DFT results

GeSb2SeTe3 [R3m], sheet, 1 layer
functional: WC
directionally averaged hole effective mass (harmonic mean): 0.876 m_0